Computed values

formula & space group & functional & result \\
\hline
monoclinic sodium lanthanum uranium telluride Na₃La₂UTe₆ & C2/m & r2SCAN+rVV10 & mean Bader charge (Na) 0.86 e; mean Bader charge (La) 1.74 e; mean Bader charge (U) 1.72 e; mean Bader charge (Te) -1.30 e \\
cesium ytterbium aluminum telluride (CsYbAlTe$_{3}$) & Cmcm & r2SCAN+rVV10 & mean Bader charge (Cs) 0.78 e; mean Bader charge (Yb) 1.46 e; mean Bader charge (Al) 1.91 e; mean Bader charge (Te) -1.38 e \\